Computed values

Within drift-diffusion with HSE06 capture coefficients and PBE+U band edges corrected to HSE06, the Hg impurity in 400-nm-thick Ga16In20N36 with a doping density of 1 × 10¹⁸ cm⁻³ is found to have an open-circuit voltage of 1.08 V.